Simulation summary

Crystal & Space group & Case & Method & Remark & Result \\
\hline
hexagonal ordered In0.5Ga0.5Se & P6_3mc & 2D sheet, 1-layer & LDA & - & cleavage energy 0.2 J/m² \\
cubic Li-Ag compound Li3Ag & Fm-3m & neutral vacancy on the Ag sublattice (VAg), supercell of 32 atoms, under lithium-rich conditions & LAK & doubtful: it includes the strain energy of another functional's geometry & defect formation energy 0.4 eV \\
orthorhombic Cu-In compound CuIn4(1 1 0) slab & Ccce & 5.5-Å-thick slab & PBEsol & doubtful & density of states within about 0.2 eV of the Fermi level 0.539 states/eV per atom \\
orthorhombic Zr6CN5 & Cmmm & - & r2SCAN & - & lattice constant a 4.599 Å; lattice constant b 13.84 Å; lattice constant c 4.613 Å \\